1. trigonal Ni$_{2}$NCl in P3m1: PET-OMat-S (machine-learned potential) volume per atom 13.4 A^3/atom